According to ωB97M-V//ωB97X-D3(BJ), the gas-phase dissociation B(OMe)3⁺ → B(OMe)2⁺ + OCH3 (remark: not checked against measurements) has an E_diss at 0 K of 1.65 eV.

At the ωB97M-V//ωB97X-D3(BJ) level, the gas-phase dissociation ZrO(OH)2⁺ → Zr(OH)2 + O⁺ (remark: not checked against measurements; a ground state's spin is unsure) shows an E_diss at 0 K of 11.96 eV.